Q: What does r2SCAN meta-GGA give for Cu GB diffusion in fcc Rh (along the Σ3(112)[1-10] STGB) (remark: this method missed its lab check)?
A: The energy difference between substitutional Cu and the most stable state of Cu there is 0.00 eV, the E(Cu_Rh + V_Rh pair) − E(most stable Cu state there) is 1.52 eV and the energy difference between the Cu interstitial or interstitialcy and the most stable state of Cu there is 1.76 eV.